Computed values

C5Ti8(01-12) [R-3m] by r²SCAN -> adsorption energy of F by r2SCAN -2.744 eV
Ga3OTi5(11-22) [P6_3/mcm] by r²SCAN -> adsorption energy of F by r2SCAN -2.638 eV
AlHfNi(11-21) [P-62m] by r²SCAN -> adsorption energy of F by r2SCAN -2.416 eV
GeNb2(210) [Pnma] by r²SCAN -> adsorption energy of F by r2SCAN -2.086 eV
CoNb4Si(211) [P4/mcc] by r²SCAN -> adsorption energy of F by r2SCAN -2.212 eV
Nb3NiSi3(10-1) [C2/m], slab: large by r²SCAN -> adsorption energy of F by r2SCAN -1.85 eV
Zr2TiSi2 [P4/mbm], (211) surface by r²SCAN -> adsorption energy of F by r2SCAN -2.90 eV
Al5Mn2Sc(001) [I4/mmm] by r²SCAN -> adsorption energy of F by r2SCAN -1.955 eV
Cu9NdSn4(001) [I4/mcm] by r²SCAN -> adsorption energy of F by r2SCAN -1.58 eV
Al2Ge2Mg(0001) [P-3m1] by r²SCAN -> adsorption energy of F by r2SCAN -2.467 eV
Al4Fe3(001) [I4/mmm] by r²SCAN -> adsorption energy of F by r2SCAN -2.175 eV
Ge3Hf3Ti2(10-10) [P6_3/mcm], slab: large by r²SCAN -> adsorption energy of F by r2SCAN -2.611 eV